Simulation summary

Ta replacing Hf neighboring In replacing Hf (Ta_Hf–In_Hf) in m-hafnium oxide (charge +1, spin 1/2, about C1 symmetry, nucleus: Hf with 7 O at 2.04 to 2.23 Å, 2.23 Å from the atom with the most spin) was studied in DFT-HSE06 (remark: the isotropic part lacks core polarization), where its ¹⁷⁷Hf principal hyperfine coupling constant (smallest in magnitude) equals -13.5 MHz, its intermediate-magnitude principal value of the ¹⁷⁷Hf hyperfine tensor equals -14.4 MHz and its ¹⁷⁷Hf HFC principal value Aii (greatest in magnitude) equals -16.1 MHz.